Boltzmann equation in r2SCAN+U predicts that La2Cu2O5 in C2/c (temperature: 300) has a r2SCAN+U average phonon linewidth-to-frequency ratio at 300 K of 4.9 % and a coherence fraction κC/κL at 300 K (r2SCAN+U, BTE) of 40.74 %.